Calculated properties

Cl occupying the oxygen site in a-InGaZnO4 cooled from the melt at 270 K/ps, at an O site originally bonded to Ga at 1.90 Å, Ga at 2.04 Å, In at 2.12 Å, In at 2.30 Å / DD-PBE0 (remark: a learned potential made the glass; not checked against measurements; one site in one model; includes a lasting rearrangement of the glass) / Fermi level, counted upwards from the conduction band minimum, at which the ion takes two electrons and parts into a neutral O vacancy and a distant ion (charge +1) -0.06 eV